First-principles data

With r2SCAN, we obtain for an O atom (bonded to 4 In; to 3 In without the defect; 2.81 Å from the defect) at an O vacancy holding one H (charge -1; as H on metal; the missing O was bonded to 2 In, 1 Ga and 1 Zn; nearest metals Ga at 1.9 Å, Zn at 2.1 Å, In at 2.2 Å, In at 2.4 Å and In at 3.6 Å) in a-In–Ga–Zn–O with cation ratio In:Ga:Zn = 3:2:1 (remark: such values missed their lab check; a learned potential made the glass; it may ionize in a larger cell; metals trap two of the electrons, and in HSE06 such forms are almost never as stable as charge +1) a quadrupole coupling C_Q of ¹⁷O of 3.42 MHz and a field-gradient asymmetry η of 0.67.